First-principles data

With DFT-PBEsol, we obtain for CaBi2O6 in P-31m, no. 162 (remark: doubtful) a mean high-frequency relative permittivity of 4.771, a lattice thermal conductivity at 300 K, averaged over x, y and z of 5.688 W/(m K), a κL perpendicular to c at 300 K of 6.892 W/(m K), a lattice thermal conductivity in the c direction at 300 K of 3.278 W/(m K), a κl,avg (300 K, no isotope scattering) of 5.706 W/(m K) and a static refractive index n(0) averaged over directions of 2.184.
Calculations on NaAcPb2Se4 in I4/mmm, no. 139 with DFT-r2SCAN (remark: doubtful) yield a mean high-frequency relative permittivity of 10.36 and a static refractive index n(0) averaged over directions of 3.219.
Calculations on LaYTa2O8 in P2, no. 3 (ε_biax = -2.4% in the (001) plane) with r2SCAN+D3(BJ) yield a mean high-frequency relative permittivity of 4.369 and a static refractive index n(0) averaged over directions of 2.090.
Calculations on FrCs3Br4Cl4 in Amm2 with DFT-PBEsol yield a mean high-frequency relative permittivity of 3.314 and a static refractive index n(0) averaged over directions of 1.820.